crystal; space group; case; theory; remark; result
YFeC; P4/nmm; -; PBEsol+DMFT; -; computed energy band gap 0.00 eV
ordered Sn₀.₂₅Ge₀.₁₂₅Si₀.₆₂₅; P3m1, trigonal; +1.6% biaxial strain in the (0001) plane, other dimensions held; DFT (r2SCAN); -; "average nearest-neighbor distance ⟨dNN⟩ 2.474 Å; shortest Ge–neighbor distance in the first coordination shell 2.427 Å; maximum distance from Ge to its first-shell neighbors 2.498 Å"
Ca₂InNi₂; Immm, orthorhombic; -; DFT-PBEsol; -; "density of states N(E) averaged over approximately EF ± 0.2 eV 0.709 states/eV per atom; Voigt–Reuss–Hill shear modulus 27.65 GPa; E_Hill 72.56 GPa; Poisson's ratio (Voigt–Reuss–Hill average) 0.312; vL (polycrystal) 4.443 km s⁻¹; transverse wave speed cT in a polycrystalline solid 2.322 km s⁻¹"
cubic hafnium(IV) nitride; -; -3% uniaxial strain along [110]; PET-MAD-S 1.6 (machine-learned potential); without LO-TO splitting; highest phonon wavenumber at q = 0 (without LO–TO splitting) 683 cm⁻¹
Be₂CdS₂Se; Imm2, orthorhombic; -1.6% uniaxial strain along [100]; PET-OMAD-S (machine-learned potential); -; volume 17.7 Å^3/atom
O₆Os₂Sr; P-31m, trigonal; +1.5% biaxial strain in the (0001) plane; SevenNet-l3i5 (machine-learned potential); -; "elastic strain energy 4.974 meV per atom; avg. in-plane stress (+ = tension) 3.800 GPa"
Al₄BNP₄; R3m, rhombohedral; -; DFT (LDA); -; volume 16.1 Å^3/atom
LiCuGa2Se2S2; C2; -; HSEsol; -; bulk modulus 62 GPa